First-principles data

Calculations on a surface O atom (bonded to Si, and to Hf of the adsorbate; accepting an H bond from O; 0.6 Å below the adsorbate-free surface's top heavy atom) beside the adsorbed product of the step O-H* + O-Hf(NEtMe)3* → (O)2Hf(NEtMe)2* + HNEtMe (earlier: Hf(NEtMe)4 binds at O-H and loses NEtMe as HNEtMe) on non-crystalline SiO2 carrying 4.1 OH per nm² of surface (surface concentration Γ = 0.69 nm⁻²) with HSE06 ΔSCF on r2SCAN+rVV10 geometries (remark: its lab check passed, but had no case like this; one small patch, and a learned potential made the glass; the surface is metastable, as it has a lower form; the product may have lower forms) yield an O 1s BE (vs. E_vac of the adsorbate-free surface, one-point calibration to experiment) of 537.14 eV and a ΔE_B(O 1s) relative to the substrate line of -1.03 eV.